Calculated properties

Within r2SCAN ΔSCF on r2SCAN+rVV10 geometries, a C atom (in a molecule with no bond to the surface; bonded to 3 H and C; one of 4 alike) of intact adsorbed Ni(acac)2 on hydroxylated α-cristobalite SiO$_{2}$(101) (single silanols, 4.9 OH/nm²) (coverage 0.61 per nm²) (remark: not checked against measurements) is found to have a core-level C 1s binding-energy shift (relative to C bonded to 3 H and C in gaseous Ni(acac)2) of 0.24 eV, an initial-state part of the C 1s shift (relative to C bonded to 3 H and C in gaseous Ni(acac)2) of 0.81 eV and a final-state (screening) part of the C 1s shift (relative to C bonded to 3 H and C in gaseous Ni(acac)2) of -0.57 eV.

A C atom (bonded to 2 F and C, and to O of the surface) of intact adsorbed hexafluorobutadiene on bare m-HfO$_{2}$($\bar{1}$11) surface (coverage 0.76 per nm²) was studied in r2SCAN ΔSCF on r2SCAN+rVV10 geometries (remark: not checked against measurements; at best metastable, as a reacted form is lower), where its core-level C 1s binding-energy shift (relative to C bonded to 2 F and C in gaseous C4F6) equals 0.36 eV, its initial-state part of the C 1s shift (relative to C bonded to 2 F and C in gaseous C4F6) equals 1.09 eV and its final-state (screening) part of the C 1s shift (relative to C bonded to 2 F and C in gaseous C4F6) equals -0.73 eV.

A C atom (in C2H5S; bonded to 2 H, C and S) of reacted EtSH (split into C2H5S (on Al) and H (on O)) on bare α-Al2O3(1-102) (coverage 0.82 per nm²) was studied in r2SCAN ΔSCF on r2SCAN+rVV10 geometries (remark: not checked against measurements; other products may be lower), where its core-level C 1s binding-energy shift (relative to C bonded to 2 H, C and S in gaseous EtSH) equals -1.24 eV, its initial-state part of the C 1s shift (relative to C bonded to 2 H, C and S in gaseous EtSH) equals -0.09 eV and its final-state (screening) part of the C 1s shift (relative to C bonded to 2 H, C and S in gaseous EtSH) equals -1.15 eV.